Computed values

crystal & space group & method & remark & energy of mixing from SnSi5 and CSi5 in the P3m1 structure [meV/atom] \\
\hline
CSi10Sn & Pm, #6 & GGA-PBE & - & -12.76 \\
C3Si20Sn & P3m1, #156 & GFN1-xTB (tight binding) & doubtful: the cell and its end members may not have kept one structure & -32.08 \\